First-principles data

With SCAN, we obtain for TiWS<sub>2</sub>Se<sub>2</sub> (space group P3m1) (remark: doubtful) a density of states within about 0.2 eV of the Fermi level of 0.138 states/eV per atom.

With rev-vdW-DF2, we obtain for NbMoSe4 (space group P-6m2) (-1.2% biaxial strain in the (0001) plane) (remark: doubtful: the differences between the cells may be largely numerical noise or rounding) a density of states within about 0.2 eV of the Fermi level of 0.483 states/eV per atom.

With GGA-PBE, we obtain for InAl5 (space group P2/m) (+2.4% uniaxial strain along [001], other dimensions held) (remark: doubtful) a density of states within about 0.2 eV of the Fermi level of 0.372 states/eV per atom and an energy relative to the unstrained cell of 4.508 meV/atom.

Calculations on Co4HfZrSi4 (space group C2/m) with GGA-PBE yield a density of states within about 0.2 eV of the Fermi level of 0.554 states/eV per atom.

With GGA-PBEsol, we obtain for ordered Zr<sub>0.2</sub>Ti<sub>0.8</sub>N (space group Immm) a density of states within about 0.2 eV of the Fermi level of 0.397 states/eV per atom.

Calculations on copper mercury sulfide (CuHg<sub>3</sub>S<sub>4</sub>) (space group Pmm2) (+2% (010) biaxial strain) with GGA-PBEsol yield a density of states within about 0.2 eV of the Fermi level of 0.420 states/eV per atom, an energy relative to the unstrained cell of 4.900 meV/atom and a mean in-plane stress, positive in tension of 1.751 GPa.

With GGA-PBE, we obtain for YCuAs2 (space group P4/nmm) a density of states within about 0.2 eV of the Fermi level of 0.227 states/eV per atom.

With GFN1-xTB (tight binding), we obtain for PbSi<sub>3</sub>CGe<sub>3</sub> (space group R3m) (pressure: 1.5 GPa) a density of states within about 0.2 eV of the Fermi level of 0.220 states/eV per atom.